First-principles data

Formula; Space group; Method; Computed least direct gap [eV]
YBiSe3; Pnma; DFT-HSE06; 1.80